amorphous HfO2 with 6.7 OH/nm², reaction O-H* + CoCp2 → O-Co(C5H5)* + CpH (CoCp2 = bis(cyclopentadienyl)cobalt), lateral cell area 1.19 nm², under 10 Pa of gas by transition-state theory on r²SCAN+rVV10 (remark: this method missed its lab check on sticking probabilities; a spin crossing wasn't calculated; its electronic state is in doubt; one patch of a glass that a learned potential made) -> log10 of the net rate per site in s⁻¹, ignoring competing reactions (150 °C) -5.4, log10 of the net rate per site in s⁻¹, ignoring competing reactions (250 °C) -4.5, log10 of the net rate per site in s⁻¹, ignoring competing reactions (350 °C) -3.9, log10 of the net rate per site in s⁻¹, ignoring competing reactions (450 °C) -3.4
bare Ru(0001), tetrakis(dimethylamido)hafnium adsorbed on a full inhibitor layer of butylsilane (bound by SiH3(nBu) → SiC4H10* + H2; 6.3 per nm²), 1.57 nm² cell by r²SCAN+rVV10 (remark: not checked against measurements; the reference layer relaxed to a lower form) -> molecular adsorption energy (negative if bound) -0.67 eV
O-terminated TiN(111) with 1 ML O on the sites of the next N layer and H on 1/3 of the O atoms, reaction O-H* + MoO2(acac)2 → O-MoO2(acac)* + Hacac (MoO2(acac)2 = bis(acetylacetonato)dioxomolybdenum), 1.62 nm² periodic slab model by rev-vdW-DF2//r²SCAN+rVV10 (remark: r2SCAN+rVV10 missed its lab check on barriers; a structure isn't fully relaxed; includes a rearrangement of the surface; other bonds change too; the path was followed in a higher electronic state) -> activation barrier (from the adsorbed state) 1.45 eV
amorphous SiO2 with 4.1 OH per nm², SiH2I2 adsorbed on a full inhibitor layer of (dimethylamino)trimethylsilane (bound by SiMe3(NMe2) + H* → SiC3H9* + C2H7N; 2.8 per nm²), less one molecule per cell,, 1.45 nm² cell, gas at 10 Pa by transition-state theory on HSE06-D3(BJ)//r²SCAN+rVV10 (remark: not checked against measurements; one patch of a glass that a learned potential made; the slab has a lower form; with estimated vibrations) -> log10 of the equilibrium fractional coverage by the intact molecule, ignoring reactions (400 °C) -8.6
W(110), with half a layer of O in threefold hollows (2×1), MoCl5 adsorbed on a full inhibitor layer of (dimethylamino)trimethylsilane (bound by SiMe3(NMe2) → SiC3H9* + C2H6N*; 1.2 per nm²), less one molecule per cell,, 1.70 nm² cell, gas at 10 Pa by transition-state theory on optB88-vdW//r²SCAN+rVV10 (remark: not checked against measurements; with estimated vibrations) -> log10 of the equilibrium fractional coverage by the intact molecule, ignoring reactions (400 °C) 0.0